First-principles data

| Formula | Symmetry | Functional | Result |
|---|---|---|---|
| FePt₂ | No. 189 | r2SCAN | number of electrons in occupied 3d states per Fe atom 6.5; EF-referenced center of mass of the occupied Fe 3d partial DOS -3.60 eV; number of electrons in occupied 5d states per Pt atom 9.0; EF-referenced center of mass of the occupied Pt 5d partial DOS -3.50 eV |
| SrMg₂In₉ | No. 123 | r2SCAN | G 12.0 GPa; Young modulus 32.9 GPa; Poisson's ratio (μ) 0.37; mass density 6.33 g cm⁻³; bulk modulus of elasticity 42.2 GPa; universal anisotropy 0.20 |
| ScZr₂TiBi₂ | No. 107 | r2SCAN | site-averaged Ti spin moment (incl. induced contributions) 1.94 μB |
| InUCl₆ | No. 148 | r²SCAN+U | magnetic moment 0.00 μB/atom |
| Na₃PtRh₃O₈ | No. 166 | r2SCAN | cell volume per atom 11.6 Å3/atom |
| FePd4Au3 | P4/mmm | r2SCAN | cell volume per atom 15.6 Å3/atom |
| YP3O9 | P21/m | r²SCAN + SOC | valence-band spin splitting Δv 0.00 meV; spin-splitting parameter α of the valence band 0.00 eV Å; spin splitting ΔCB 0.00 meV; spin-splitting coefficient αCB 0.00 eV Å |
| CuSn(BO₃)₂ | No. 2 | r²SCAN shifted to the HSE06 gap | principal refractive index at 589 nm (axis inclined 49° to c) 1.74; principal refractive index at 589 nm (axis inclined 43° to c) 1.82; n(589 nm) at 22° from the a axis 1.89 |